According to PBEsol+Gutzwiller with U = 4 eV, CaNi5 [P6/mmm] (u: 4.0) has a ratio of the Gutzwiller effective mass to the band mass of 1.08, a Gutzwiller linear specific-heat coefficient γ per f.u. of 22.1 mJ/(mol K²) and an RMS local magnetic moment along one axis on the most magnetic site (Gutzwiller approximation) of 0.98 μB.
At the DFT-r2SCAN level, FeMnCuSe3 [C222] shows a total magnetic moment per atom of 0.00 μB/atom.